Computed values

formula & space group & case & theory & remark & surface energy [J/m2] \\
\hline
YRh$_2$Sn(10$\bar{1}$0) slab & No. 194 & 11.5 Å film & PET-OMAD-S (machine-learned potential) & - & 1.72 \\
Au5In2 & C2/c & (001) surface, 11.3 Å film & AM05 & doubtful: it includes the strain energy of another functional's geometry & 1.25 \\
Pd$_2$In$_3$(11$\bar{2}$0) slab & No. 164 & 9.1 Å film & SCAN+rVV10 & doubtful: it includes the strain energy of another functional's geometry & 1.09 \\
NbPd$_4$(1 0 0) slab & No. 87 & 15.6 Å film & GGA-PBEsol & - & 2.30 \\
Mg$_2$Cd$_3$S$_4$Te(11$\bar{2}$0) slab & No. 160 & 6.3 Å film & HISS & doubtful: it includes the strain energy of another functional's geometry & 0.45 \\
K$_2$Pd$_3$Te$_4$(0 0 1) slab & No. 69 & 13.5 Å film & r²SCAN & - & 0.09 \\
alpha-Na$_2$UO$_4$(1 0 0) slab & - & 14.2 Å film & r2SCAN+D3(BJ) & - & 0.77 \\
CaWO4 & P2/c & (010) surface, 17.3 Å film & GGA-PBEsol & - & 0.37 \\
Zr$_6$N$_5$(1 1 0) slab & No. 12 & 13.9 Å film & GGA-PBEsol & - & 2.44 \\
Pb$_3$Sn$_2$Se$_2$Te$_3$(1 0 0) slab & No. 12 & 6.4 Å film & SCAN+rVV10 & doubtful: it includes the strain energy of another functional's geometry & 0.51 \\
UCuSb2 & P4/nmm & (100) surface, 8.6 Å film & optB86b-vdW+SOC & doubtful: it includes the strain energy of another functional's geometry & 1.19 \\
Ag3GaAl2 & Pmmn & (010) surface, 17.5 Å film & optB86b-vdW & doubtful: it includes the strain energy of another functional's geometry & 1.12 \\
Ag4Cu & I4/m & (110) surface, 13.4 Å film & SevenNet-0 (machine-learned potential) & - & 0.92 \\
CoGe2 & C2/m & (100) surface, 3.6 Å film & SOGGA & doubtful: it includes the strain energy of another functional's geometry & 1.38 \\
Hg$_3$ZnS$_4$(0 1 0) slab & No. 8 & 4.0 Å film & MACE-MPA-0 (machine-learned potential) & - & 0.14 \\
Sr$_2$Pd(1 0 0) slab & No. 140 & 14.9 Å film & HSE06 & doubtful: it includes the strain energy of another functional's geometry & 0.31 \\
B27 FeB(0 0 1) slab & - & 4.0 Å film & r²SCAN & doubtful: it includes the strain energy of another functional's geometry & 2.45 \\
Ta$_5$Pd(1 0 1) slab & No. 123 & 12.4 Å film & r²SCAN & - & 2.66 \\
NiAuZn3 & P21/m & (010) surface, 5.5 Å film & r²SCAN & - & 1.40 \\
AuSnInSe$_3$(0 1 0) slab & No. 63 & 13.9 Å film & GGA-PBEsol & - & 0.30 \\
Hf2PdSi2 & Immm & (100) surface, 3.8 Å film & r2SCAN+SOC & doubtful: it includes the strain energy of another functional's geometry & 2.22 \\
BaSrZnAl(11$\bar{2}$0) slab & No. 160 & 8.9 Å film & GGA-PBEsol & - & 0.62 \\
Hf4Rh3Zn & I4/mmm & (100) surface, 11.6 Å film & GGA-PBEsol & doubtful: the cells may differ in a second way, such as a distortion that only some of them made, so their differences needn't come from the stated change & 1.71 \\
Co4InS8 & F-43m & (001) surface, 9.6 Å film & r²SCAN & doubtful: it includes the strain energy of another functional's geometry & 0.31 \\